Computed values

1. Fr2CaZnI6 in P-3m1: PBEsol B0 12 GPa
2. NbMoV4 in I-4m2: HISS theoretical band gap 0.00 eV
3. Ti2AlN in C2/m: LDA V/N 12.6 Å3/atom
4. In2GaP2As in Cm: r2SCAN me* 0.07 m0
5. ordered Mg0.25Cd0.75Se0.5Te0.5 in Cmm2: PBEsol (remark: doubtful) static k value 10.6
6. SnAuAgIn in I-4m2: r²SCAN+rVV10 V/N 20.5 Å3/atom
7. KAg2Cl3 in Immm: r2SCAN (remark: without LO-TO splitting) highest-frequency Γ mode without LO–TO splitting 224 cm-1
8. La2Cu in P-3m1: PET-OMat-S (machine-learned potential) lowest optical phonon frequency at Γ (imaginary shown as negative) 46.14 cm-1